Simulation summary

Within r2SCAN meta-GGA, an O atom (bonded to 2 Ga and 1 Zn; 2.67 Å from the defect) at an O vacancy holding one H (charge -1; as H on metal; the missing O was bonded to 1 In, 1 Ga and 1 Zn; nearest metals Ga at 1.5 Å, In at 1.8 Å, Zn at 2.3 Å, In at 3.4 Å and Ga at 3.6 Å) in a-InGaZnO (In:Ga:Zn = 1:4:1) (remark: such values missed their lab check; a learned potential made the glass; metals trap two of the electrons, and in HSE06 such forms are almost never as stable as charge +1) is found to have a ¹⁷O QCC (C_Q) of 5.23 MHz and an EFG asymmetry parameter η of 0.47.
Within RPBE//rev-vdW-DF2, the reaction Ir(acac)(CO)2* → Ir(CO)2* + acac* on Ir(111) precovered with 7.4 O per nm² (1.61 nm² cell, acac: acetylacetonate) (remark: the barrier may be far too high, as the path may not begin at the reactant's lowest pose; DFT didn't follow the whole path) is found to have an apparent activation energy relative to the gas-phase reactant of 2.32 eV and a transition-state destabilisation relative to the clean surface, both energies referenced to the gas (positive = less stable) of 1.82 eV.
An N atom (bonded to 6 Ti at 2.08 to 2.30 Å; 2.9 Å from the defect's centre; 2.1 Å into the electrode from the electrode's outer plane) at an N vacancy (in the electrode's outer plane) in a stack of TiN(001)/amorphous Ta2O5/TiN(001) with an excess of 5.2 O atoms nm⁻² was studied in PBEsol ΔSCF on r2SCAN geometries (remark: atoms' shifts narrowly missed their lab check; one small model of the interface), where its N 1s BE (vs. E_F, calibrated to one measured line) equals 397.33 eV, its N 1s core-level shift (CLS) referenced to the mean binding energy within the electrode in the absence of the defect equals -0.15 eV, its initial-state contribution to the N 1s core-level shift relative to the mean line position inside the electrode without the defect equals -0.10 eV and its ΔE_B(N 1s), final-state component, with zero at the mean line inside the electrode of the defect-free stack equals -0.05 eV.
interstitial O near the interface of amorphous La2O3 on amorphous SiO2 (4.4 Å into the amorphous La2O3 from interface 1, bonded to 2 La + 1 Si at charge +2, bonded to 2 La + 1 Si at charge -2) was studied in HSE06 hybrid DFT (remark: one site in one model; the defect moves or rebonds away from this site; its depth differs with its charge), where its total spin magnetisation in charge state +1 equals 1 μ_B, its closest-neighbor bond length of the O atom, to Si, charge state +1 equals 1.594 Å, its intrinsic atomic orbital (IAO) partial charge of O in charge state +1 equals -0.88 e and its Hirshfeld spin population of the most spin-polarized atom, O, charge state +1 equals 0.56 μ_B.
Within binary-encounter-Bethe (BEB) theory on G0W0 levels//ωB97X-D3(BJ), gaseous HOBr (name: hypobromous acid) (remark: not checked against measurements) is found to have a total electron impact ionisation cross-section at 12 eV of 0.217 Å², a total electron impact ionisation cross-section at 15 eV of 0.914 Å², a total electron impact ionisation cross-section at 20 eV of 2.26 Å², a total electron impact ionisation cross-section at 30 eV of 4.12 Å², a total electron impact ionisation cross-section at 50 eV of 5.68 Å² and a total electron impact ionisation cross-section at 70 eV of 6.03 Å².
HfO2:Se in the polar Pca21 orthorhombic phase, 3.12% anion-site substitution (stress-free Hf32O62Se2 cell, monodomain, 1 = long axis, 3 = polarization direction with fluorite as the nonpolar reference) was studied in r2SCAN+rVV10, where its e33^clamped-ion equals 0.54 C/m², its e33 (internal-strain contribution) equals -2.18 C/m² and its clamped-ion elastic stiffness constant c33 equals 421 GPa.
A surface Al atom (bonded to F and 3 N; 1.7 Å below the adsorbate-free surface's top heavy atom) beside reacted SiMe3Cl (split into C3H9Si (on F) and Cl (on Al)) on AlN(0001), with three F for every four top Al atoms (coverage 1.00 per nm²) was studied in r2SCAN+rVV10 (remark: the slab has an unscreened polarization field; other products may be lower), where its bonded Al–F distance equals 1.65 Å, its distance from Al to its nearest bonded N neighbour equals 1.90 Å and its max. Al-N bond distance equals 1.93 Å.
An In atom (bonded to 6 O at 2.14 to 2.33 Å) in a-InGaZnO (In:Ga:Zn = 2:1:1) (melt-quench model no. 8, without defects) was studied in LAK on r2SCAN geometries (remark: such values missed their lab check, which had only other elements; a learned potential made the glass), where its C_Q (e²qQ/h) of ¹¹⁵In equals 209 MHz.